First-principles data

At the r2SCAN+rVV10 level, the (010) face of Rb2TeSe2 [Cmc2_1] (terminated by Te over 2 Se, from the bulk band edges) shows an electron affinity of 3.58 eV.

According to DFT (r2SCAN), the (11-20) face of gold indium oxide (AuInO2) [R-3m] (terminated by AuInO2 over AuInO2, from the bulk band edges) has an electron affinity of 4.42 eV.

According to hybrid DFT (HSE06), the (100) face of RbNTeO3F4 [P-1] (terminated by O over O, half a plane of N2F4 and Rb, from the bulk band edges) has an electron affinity of 3.60 eV.

At the r2SCAN+rVV10 level, the (110) face of AgGaGeSe4 [I-4] (terminated by half a plane of Se over Ge, from the bulk band edges) shows an electron affinity of 4.34 eV.

According to hybrid DFT (HSE06), the (100) face of Ba2Cu(PO4)2 [C2/m] (terminated by half a plane of Cu over O, from the bulk band edges) has an electron affinity of 3.33 eV.

According to hybrid DFT (HSE06), the (100) face of bismuth copper palladium sulfide (BiCuPdS3) [P2_12_12_1] (terminated by Bi over half a plane of S, Bi, Cu, 2 Pd, Cu and 6 S, from the bulk band edges) has an electron affinity of 3.09 eV.

According to hybrid DFT (HSE06), the (101) face of intermetallic Nb2RuPdSn2 [I-42d] (terminated by half a plane of NbSn over Pd, from the bulk band edges) has an electron affinity of 3.88 eV.

At the DFT (r2SCAN) level, the (100) surface of Zn2Si2AsP3 [C2] (ending in half a plane of AsP over ZnSi, from the bulk band edges) shows an electron affinity of 4.24 eV.

At the r2SCAN+U level, the (110) surface of Ba2CoSi2O7 [C2/c] (ending in O over O and Si, from the bulk band edges) shows an electron affinity of 1.35 eV.

At the hybrid DFT (HSE06) level, the (10-1) surface of Na2O2·8H2O [C2/c] (ending in 2 H over H, from the bulk band edges) shows an electron affinity of 0.19 eV.

According to DFT (r2SCAN), the (101) face of stannite-type Ag2ZnSnS4 (terminated by Ag over S, from the bulk band edges) has an electron affinity of 5.37 eV.

According to DFT (r2SCAN), the (11-20) surface of Ca3MoO6 [R-3] (ending in CaO (out of CaO2) over 2 O, Ca, 2 O, 2 Mo, 2 O, Ca, 2 O, CaO2 and 2 Ca, from the bulk band edges) has an electron affinity of 2.81 eV.

According to DFT (r2SCAN), the (2-1-14) face of strontium iridium oxide (SrIr2O6) [P-31m] (terminated by SrO (out of SrIr2O2) over 2 O, Ir2O (out of SrIr2O2) and 2 O, from the bulk band edges) has an electron affinity of 4.51 eV.

According to DFT (r2SCAN), the (10-11) face of hexagonal Gd2O3 [P-3m1] (terminated by half a plane of O over Gd, from the bulk band edges) has an electron affinity of 1.67 eV. In the lab, Gd2O3 (Ia-3) shows an electron affinity of 2.5 eV.

According to hybrid DFT (HSE06), the (100) surface of AgNbO(SeO3)2 [Cmcm] (ending in Se over O, from the bulk band edges) has an electron affinity of 2.95 eV.

At the DFT (r2SCAN) level, the (101) surface of α-YSF [P4/nmm] (ending in S over F, from the bulk band edges) shows an electron affinity of 4.69 eV.

According to r2SCAN+rVV10, the (10-1) surface of Sb3AsTe6 [P21/m] (ending in Te over Sb, from the bulk band edges) has an electron affinity of 4.66 eV.

At the hybrid DFT (HSE06) level, the (10-11) surface of SrAs [P-62m] (ending in half a plane of Sr over As, from the bulk band edges) shows an electron affinity of 2.27 eV.

According to hybrid DFT (HSE06), the (110) face of Cu2CdGeTeSe3 [Cm] (terminated by half a plane of Te over Cu, from the bulk band edges) has an electron affinity of 4.83 eV.

According to DFT (r2SCAN), the (010) face of silver iron fluoride (Ag3FeF8) [P1] (terminated by F over AgF, from the bulk band edges) has an electron affinity of 6.99 eV.

According to DFT (r2SCAN), the (0001) surface of BaAg2S2 [P-3m1] (ending in Ag over S, from the bulk band edges) has an electron affinity of 3.78 eV.

According to DFT (r2SCAN), the (101) face of olivine-type LiMgAsO4 (terminated by half a plane of Li over 2 O, from the bulk band edges) has an electron affinity of 1.97 eV.

According to DFT (r2SCAN), the (001) face of potassium yttrium copper selenide (K2Y4Cu4Se9) [C2/m] (terminated by Se over Y, Se and Cu, from the bulk band edges) has an electron affinity of 3.56 eV.

According to hybrid DFT (HSE06), the (310) surface of Mg2CdSeS2 [Cmc21] (ending in MgCdSeS over MgS, from the bulk band edges) has an electron affinity of 3.57 eV.